cubic AgF6KSi [#216] | PBE0@PBE | theoretical VBM–CBM gap 6.3 eV
K2TeBrF6 [Fm-3m], at 4 GPa | DFT-LDA | theoretical VBM–CBM gap 0.0 eV
In2SeS [P-3m1] | PBEsol+D3(BJ) | theoretical VBM–CBM gap 0.6 eV
monoclinic AlB2N4Sc [#6] | DFT-LDA | theoretical VBM–CBM gap 1.9 eV
ZB AsGa, under biaxial strain of -1.5% in the (001) plane | r2SCAN meta-GGA | theoretical VBM–CBM gap 1.0 eV [experiment: unstrained AsGa (sphalerite, F-43m): band gap = 1.43 eV (at Γ)]
CaBrCl [P2/m], -2.4% biaxial strain in the (001) plane | HSE06 hybrid DFT | theoretical VBM–CBM gap 6.2 eV
trigonal ordered AlP0.5As0.5 [#156], at 0.5 GPa | GW (G₀W₀@PBEsol) | theoretical VBM–CBM gap 2.3 eV
tetragonal LaNOZn [#129] | r2SCAN0 | theoretical VBM–CBM gap 3.5 eV
hexagonal Cu3O2Se [#187], at 2.5 GPa | PBE+D3 | theoretical VBM–CBM gap 0.0 eV
S4SeTa2Te3W2, 2D slab | DFT-LDA | theoretical VBM–CBM gap 0.0 eV
beta-tridymite O2Si [#194], under biaxial strain of -0.8% in the (10-10) plane | r2SCAN meta-GGA | theoretical VBM–CBM gap 6.0 eV [experiment: unstrained O2Si (amorphous): band gap = 8.9 eV (approximate)]
hexagonal Rh-Al compound Rh3Al [#187], same cell size and shape as Co3Al | DFT (PBE) | theoretical VBM–CBM gap 0.0 eV